K₂ReN₃ in Cmcm, no. 63 was studied in r2SCAN+rVV10, where its highest Γ-point phonon frequency without LO–TO splitting equals 1126 cm⁻¹, its Raman shift of the strongest line from 120 to 400 cm⁻¹ equals 210 cm⁻¹, its Raman scattering efficiency of the strongest peak in the 120–400 cm⁻¹ range equals 3308.9 10⁻⁹ per cm and steradian, its Raman area ratio A_peak/A_total (strongest peak within 120–400 cm⁻¹ over full spectrum) equals 31 % and its combined scattering efficiency of all Raman peaks from 120 to 400 cm⁻¹ (longitudinal optical phonons omitted) equals 3574.6 10⁻⁹ per cm and steradian.
The (110) facet of BeAl₂SiN₄ in I4̄2m, no. 121 was studied in r2SCAN, where its surface energy equals 2.55 J m⁻².
Within HSE06, Al₂GeSe in Pmc2₁, no. 26 is found to have a p-type Fermi surface complexity factor calculated with the HSE06 hybrid functional of 4.9, a HSE06 hole effective mass along the lightest direction of 0.16 m0, a maximum effective mass of holes over all directions with the HSE06 hybrid functional of 5.45 m0, a minimum vertical separation between the two highest valence bands near the VBM (HSE06) of 0.21 eV, an assured p-type complexity factor at the HSE06 level of 4.9 and an assured hole density-of-states effective mass (HSE06) of 1.19 m0.
Ca2(O2)F2 in C2/c was studied in HSE06, where its calculated bandgap equals 5.78 eV.
chalcopyrite CdSnAs₂ in I4̄2d, no. 122 was studied in HSE06+D3, where its V/N equals 27.1 A^3/atom.
Within Boltzmann equation in r2SCAN+rVV10, BaAg2S2 in Pnma (temperature: 300) is found to have a ⟨Γ/ω⟩ (phonon BTE, r2SCAN, 300 K) of 8.89 %.
The (011) surface of AlSbO4 in P2/c was studied in r2SCAN, where its surface energy equals 1.57 J m⁻².
Within PBEsol, zircon-type LuVO₄ (temperature: 300) is found to have a largest principal value of the PBEsol BTE lattice thermal conductivity tensor at 300 K of 6.85 W/m-K, an average κ_L at 300 K without isotope scattering (PBEsol, phonon BTE) of 6.14 W/m-K, a PBEsol-BTE ratio of four-phonon to total scattering for heat-transporting modes at T = 300 K of 7.0 %, a thermal-conductivity-weighted median phonon mean free path Λ_50 at 300 K (Boltzmann transport, PBEsol) of 23.5 nm, a phonon thermal conductivity in the a direction at 300 K from the BTE with PBEsol force constants of 5.77 W/m-K and a lattice thermal conductivity along the b axis at 300 K from the Boltzmann transport equation with PBEsol of 5.77 W/m-K. Experimentally, it has a thermal conductivity of 7.5 W/(m K) (single crystal, along a, undoped, approximate literature average).